Calculated properties

When an interstitial H atom in In8AgLa2 (P4/mmm) is calculated with DFT (r2SCAN), the binding energy of a single interstitial H atom is -0.31 eV, the ΔV_rel(H_i) is 3.5 Å^3 and the ΔM_tot of the cell on adding one H atom is 0.00 μB. When an interstitial H atom in PuMg3N4 (P2/c) is calculated with DFT (r2SCAN), the binding energy of a single interstitial H atom is 0.10 eV, the ΔV_rel(H_i) is 5.6 Å^3 and the ΔM_tot of the cell on adding one H atom is 1 μB. We ran DFT (r2SCAN) on an interstitial H atom in Ni50Cr22Mo3 (P1) and found that its binding energy of a single interstitial H atom is 0.01 eV, its ΔV_rel(H_i) is 2.8 Å^3 and its ΔM_tot of the cell on adding one H atom is 0.11 μB. We ran DFT (r2SCAN) on an interstitial H atom in Cu5Ni5Y2 (Pmmm) and found that its binding energy of a single interstitial H atom is 0.27 eV, its ΔV_rel(H_i) is 2.1 Å^3 and its ΔM_tot of the cell on adding one H atom is 0.00 μB. When interstitial H in ScRuP (Pnma) is calculated with DFT (r2SCAN), the binding energy of a single interstitial H atom is -0.04 eV, the ΔV_rel(H_i) is 2.1 Å^3 and the ΔM_tot of the cell on adding one H atom is 0.00 μB. We ran DFT (r2SCAN) on an interstitial H atom in AgCu7 (Pmmm) and found that its binding energy of a single interstitial H atom is -0.38 eV, its ΔV_rel(H_i) is 2.7 Å^3 and its ΔM_tot of the cell on adding one H atom is 0.00 μB. We ran DFT (r2SCAN) on an interstitial H atom in Al11La (I41/amd) and found that its binding energy of a single interstitial H atom is -0.40 eV, its ΔV_rel(H_i) is 3.2 Å^3 and its ΔM_tot of the cell on adding one H atom is 0.00 μB. We ran DFT (r2SCAN) on an interstitial H atom in Ni3Si2 (Cmcm) and found that its binding energy of a single interstitial H atom is -0.25 eV, its ΔV_rel(H_i) is 3.6 Å^3 and its ΔM_tot of the cell on adding one H atom is 0.00 μB. When an interstitial H atom in Ta3SiC2 (P63/mmc) is calculated with DFT (r2SCAN), the binding energy of a single interstitial H atom is -0.86 eV, the ΔV_rel(H_i) is 1.5 Å^3 and the ΔM_tot of the cell on adding one H atom is 0.00 μB. When interstitial H in Sc2Rh5Si (Pbam) is calculated with DFT (r2SCAN), the binding energy of a single interstitial H atom is 0.16 eV, the ΔV_rel(H_i) is 3.6 Å^3 and the ΔM_tot of the cell on adding one H atom is 0.00 μB. We ran DFT (r2SCAN) on an interstitial H atom in alpha-Al2O3 and found that its binding energy of a single interstitial H atom is -3.68 eV, its ΔV_rel(H_i) is 2.6 Å^3 and its ΔM_tot of the cell on adding one H atom is 1 μB. We ran DFT (r2SCAN) on an interstitial H atom in SnPd2Cs (Pmmn) and found that its binding energy of a single interstitial H atom is 0.09 eV, its ΔV_rel(H_i) is 10.2 Å^3 and its ΔM_tot of the cell on adding one H atom is 0.00 μB.